DFT results

PBEsol on rescaled r²SCAN geometries run on cubic TaC (space group #225), Cl interstitial defect (Cl_i), Cl takes a site of C and pushes that atom out, under 1 bar of Cl2, if no compound forms (remark: not checked against measurements; the small cell strains the interstitial, raising its energy) finished: log10 of the solubility in Cl atoms per host atom (100 °C) = -115.7, log10 of the solubility in Cl atoms per host atom (400 °C) = -66.0, log10 of the solubility in Cl atoms per host atom (800 °C) = -42.8
optB88-vdW//rev-vdW-DF2 run on reaction Ru(C2H5)Cp(CO)2* → Ru(CH3CH)Cp(CO)2* + H* on Ru(10-15) (remark: this method puts whole depositions too far uphill) finished: reaction energy (each species adsorbed separately) = -0.47 eV